Simulation summary

(001)-oriented CaInMg surface in Pnma, 13.1 Å thin film; r2SCAN; surface energy: 0.83 J/m2
(101)-oriented Nb2Pt surface in I4/mcm, 6.0 Å thin film; HSE06 (remark: doubtful: it includes the strain energy of another functional's geometry); surface energy: 2.56 J/m2
CaSbO4 in P-1, (110) surface, 11.4 Å film; LDA (remark: doubtful: it includes the strain energy of another functional's geometry); surface energy: 0.86 J/m2
Ti6C2N in P42/mnm, (001) surface, 9.2 Å film; HSE06 (remark: doubtful: it includes the strain energy of another functional's geometry); surface energy: 3.24 J/m2